DFT results

1. one tungsten atom on an unsupported 1T-PtSe2 monolayer with two selenium vacancies, one on each side, at the closest possible distance, adatom at its adsorption site, supercell with 46 sheet atoms: HSE06+rVV10 on r²SCAN+rVV10 geometries HOMO energy referenced to vacuum at the atom-bearing face -5.74 eV, ε_LUMO relative to E_vac on the atom's side -4.93 eV
2. Ir adatom on freestanding pristine 1H-MoS2 monolayer, biaxially stretched by 6%, adatom at its adsorption site, supercell with 81 sheet atoms: HSE06+rVV10 on r²SCAN+rVV10 geometries HOMO energy referenced to vacuum at the atom-bearing face -6.10 eV, ε_LUMO relative to E_vac on the atom's side -5.15 eV